Simulation summary

With RPBE//r²SCAN+rVV10, we obtain for the reaction SiH2Cl2(g) → SiH2Cl* + Cl* (dissociative adsorption) at two bonded surface atoms (bare Si and bare Si) on otherwise hydrogen-terminated Si(110) surface (surface cell area 1.25 nm²) (remark: not checked against measurements) a precursor-state adsorption energy before reaction (negative = bound) of 0.22 eV and an E_rxn (product vs. separated reactants) of -1.33 eV.